Computed values

According to harmonic transition-state theory on RPBE//rev-vdW-DF2, the reaction CHCCH(O)CHCCH* → CHCCHCH(O)CC* + H* on Rh(100) has a log10(k$_f$/s⁻¹) at 200 °C of 4.4, a log10(k$_f$/s⁻¹) at 300 °C of 6.0, a log10(k$_f$/s⁻¹) at 400 °C of 7.1 and a log10 k$_b$ (s⁻¹ per site, unit coverages) at 300 °C of 7.1.
According to harmonic transition-state theory on RPBE//rev-vdW-DF2, the bond-breaking step Ir(CH$_2$CHCH$_2$)$_3$* → Ir(CH$_2$CHCH$_2$)$_2$(CH$_2$CHCH)* + hydrogen adatom on iridium (111) with a preadsorbed CH$_2$CHCH$_2$ density of 3.1 nm⁻² (A = 1.61 nm²) (remark: the barrier may be far too high, as the path may not begin at the reactant's lowest pose; may be too fast, as any rise to the separated fragments isn't counted; the reactant is unbound in this method, so this means little) has a log10(k$_f$/s⁻¹) at 200 °C of 9.0, a log10(k$_f$/s⁻¹) at 300 °C of 9.7 and a log10(k$_f$/s⁻¹) at 400 °C of 10.2.
At the harmonic transition-state theory on RPBE//rev-vdW-DF2 level, Mo(acac)2 → Mo(CH$_3$C(O)CHC(CH$_2$)O)(acac) + H (all species adsorbed on Mo(111)) (acac: acetylacetonate) shows a log10(k$_f$/s⁻¹) at 200 °C of 8.9, a log10(k$_f$/s⁻¹) at 300 °C of 9.7, a log10(k$_f$/s⁻¹) at 400 °C of 10.3 and a log10 k$_b$ (s⁻¹ per site, unit coverages) at 300 °C of 7.1.
According to harmonic transition-state theory on rev-vdW-DF2, the reaction CH3OH* → CH2OH* + H* on Ru(0001) precovered with 11.8 F per nm² (1.02 nm² cell) (remark: this method missed its lab check on clean surfaces' barriers; the barrier may be too high, as the path starts above the reactants' lowest state) has a log10(k$_f$/s⁻¹) at 200 °C of -1.6, a log10(k$_f$/s⁻¹) at 300 °C of 0.8 and a log10(k$_f$/s⁻¹) at 400 °C of 2.5.